formula; symmetry; system; method; magnetization M [μ_B/atom]
FePtNi2; R-3m; -1% uniaxial strain along [0001]; GGA-PBEsol; 1.1